* perovskite-type BaZrO3 in which gallium replaces 1 of the zirconium atoms and fluorine replaces 1 of the oxygen atoms in 8 formula units, lowest arrangement found, stress-free, space group P4, pseudocubic axes a ≤ b ≤ c: r²SCAN+rVV10 (remark: not checked against measurements; functionals disagree on whether it's polar; includes local shifts around the defects) mean Zr polar displacement along the a axis 0.000 angstrom, b component of the average Zr polar displacement 0.000 angstrom, average polar displacement of Zr along c 0.028 angstrom, formal-charge ionic polarization 1.6 μC cm⁻²
* defective BaZrO3 in the perovskite structure with 1 O vacancy and 2 Zr-site Er per 8 f.u., lowest arrangement found, stress-free, space group Pmm2, pseudocubic axes a ≤ b ≤ c: DFT-LDA (remark: not checked against measurements; includes local shifts around the defects) mean Zr polar displacement along the a axis 0.000 angstrom, b component of the average Zr polar displacement 0.026 angstrom, average polar displacement of Zr along c 0.000 angstrom